When monoclinic HfNb4 [C2/m, no. 12] is calculated with r2SCAN meta-GGA, the average nearest-neighbor distance at the 14-coordinate Hf site is 3.099 Å.